Simulation summary

Q: What does SevenNet-0 (machine-learned potential) give for ordered Sn$_{0.5}$Ge$_{1.5}$C (Cm) (at a pressure of 2 GPa) (remark: doubtful: it relaxed to a cell whose proportions differ from the given one's by over 8%)?
A: The atomic volume is 17 Å³ per atom.

Task: estimate the rMS-RPBEl result for SnAu$_2$Sb (R$\bar{3}$m).
Answer: atomic volume 23 Å³ per atom